| formula | space group | system | theory | remark | calculated electronic gap between occupied and empty levels [eV] | total spin magnetic moment of the cell [μ_B] | maximum local spin moment [μ_B] |
|---|---|---|---|---|---|---|---|
| CdZnSSe | P3m1 | S-site Cl (next to 4 Cd), dopant: Cl, 25% | DFT-HSE06 | doubtful: the moment doesn't fit the electron count, so bands are partly filled on this k-mesh | 0.000 | 0.556 | 0.133 |